First-principles data

| Crystal | Symmetry | System | Functional | Phonon thermal conductivity along c at 300 K from Boltzmann transport calculations with the HSE06 hybrid functional [W/(m K)] |
|---|---|---|---|---|
| cubic Rb2Si2O5 | P-43m | temperature: 300 | HSE06 | 1.12 |
| wurtzite BeS | P63mc | temperature: 300 | HSE06 | 128.78 |